{"formula": "Al1 As5 Ga3 In2 P1", "sg": "No. 1", "xc": "PET-MAD-S 1.6+D3(BJ) (machine-learned potential)", "incompressibility [GPa]": 65}